Calculated properties

crystal, symmetry, case, functional, remark, result
Cs2Se2O5, #1, "neutral Cs vacancy (V_Cs) (7-fold site), 27-atom cell", GGA-PBEsol, -, net spin magnetization integrated over the cell 1 μ_B; maximum local spin moment 0.123 μ_B
SrMgHfPt2, I-4m2, "(100) surface, 4.3 Å film", HSE, -, theoretical band-gap energy 0.00 eV
ZrPtSSe3, -, 2D sheet, HSE, doubtful, ionization potential (IP) 5.95 eV
NbPt7, C2/m, "neutral Nb-on-Pt antisite (next to 3 Nb and 9 Pt), 32-atom cell", GGA-PBEsol, -, DOS within ~0.4 eV of EF 0.738 states/eV per atom
Pt2PdGe, #69, "neutral Pt vacancy (V_Pt) (13-fold site), 32-atom cell", LDA, -, DOS within ~0.4 eV of EF 0.400 states/eV per atom
Pd4AuZn5, #123, "neutral Zn vacancy (V_Zn) (site 2 of 3), 40-atom cell", GGA-PBEsol, -, DOS within ~0.4 eV of EF 0.252 states/eV per atom
Sc12ZnIn3, P4/mmm, "Pb substituting for In (site 2 of 2), 1 in 6", GGA-PBEsol, -, substitution energy -0.01 eV
SrBiAs, #15, "K substitutional on Sr (K_Sr), 1 in 10", HSE, -, substitution energy 1.63 eV
SrCoO6At, #149, -, GGA-PBEsol, -, me* 1.47 m_0
RhPt3Zn4, #123, -, r²SCAN, -, DOS within ~0.4 eV of EF 0.234 states/eV per atom
MoMnFeAl, #99, "Ti substitutional on Mn (Ti_Mn), 1 in 8", HSE, -, substitution energy -0.24 eV
RuIrNi2Al4, R-3m, -, HSE, -, DOS within ~0.2 eV of EF 0.420 states/eV per atom
Sr2Pd3InSn4, #115, -, GGA-PBEsol, -, DOS within ~0.4 eV of EF 0.432 states/eV per atom
Sc5Sn3, P63/mcm, "Ge substituting for Sn, 1 in 12", r²SCAN, -, substitution energy -0.27 eV
Cs3Rb2I5, #12, -, PET-MAD-S 1.6 (machine-learned potential), without LO-TO splitting, ω_max(Γ) 75 cm⁻¹
SrNiCu2, #160, "neutral Cu vacancy (V_Cu) (site 1 of 2), 32-atom cell, from the pure elements", PET-MAD-S 1.6 (machine-learned potential), -, formation enthalpy 1.54 eV
CsTiTeSe, #9, -, PBE0, -, theoretical band-gap energy 2.64 eV
LiZrSe2, -, "slab cut parallel to the (11-20) plane, about 11 Å thick, with S for the outermost Se", HSE, -, DOS within ~0.2 eV of EF 0.241 states/eV per atom
Ba2TaS2Se2, #139, "(100) surface plane, 11.9 Å film", r2SCAN+rVV10, -, surface energy per unit area 0.71 J m-2
LaScP2, R-3m, -, r²SCAN, -, DOS within ~0.2 eV of EF 0.100 states/eV per atom
PdAgSn2, -, "(11-20) film, about 10 Å thick, with Ga for the outermost Sn", HSE, -, WF 4.14 eV
Fe9Ge, #12, "(010) surface plane, 6.0 Å film", HSE12s, doubtful: it includes the strain energy of another functional's geometry, surface energy per unit area 1.58 J m-2
NaZnAsO4, #82, -, LDA, -, theoretical lowest direct band-gap energy E_dir 3.290 eV
YbFe4Ge2, #136, "(100) surface plane, 3.5 Å film", HSE, -, magnetic moment 1.53 μB per atom
YPd2Zn4, P42/mnm, "(100) surface, 3.7 Å film", r²SCAN, doubtful, DOS within ~0.2 eV of EF 0.582 states/eV per atom
Pb2HgS3, #12, "(100) surface plane, 12.0 Å film", LDA, -, ionization potential (IP) 4.84 eV
LiSrZnF6, P312, "neutral Li interstitial, 27-atom cell", r²SCAN, -, greatest distance moved by any host atom 0.275 Å
Nb2V2C3, #12, "(110) surface plane, 8.7 Å film", HSE, doubtful: it includes the strain energy of another functional's geometry, surface energy per unit area 3.25 J m-2
BaMg2P2, #139, "Se substitutional on P (Se_P), 1 in 18", r2SCAN+D3(BJ)-ATM, doubtful, substitution energy -0.56 eV
Mg6W3O14N, #8, close pair, GGA-PBEsol, doubtful: two programs disagree under PBEsol, binding energy Eb of the defect pair (negative for attraction) -2.696 eV
HP2-SiS2, -, "Rh substitutional on Si (Rh_Si) (site 3 of 3), 1 in 12", HSE, -, a-axis length 7.530 Å; b 7.702 Å; c 15.13 Å; average distance from the impurity site to the 4 nearest atoms 2.234 Å; relative variation of the volume per atom 2.497 %
MgB7, #12, "Pb substitutional on B (Pb_B) (site 2 of 5), 1 in 56", HSE, -, substitution energy 7.35 eV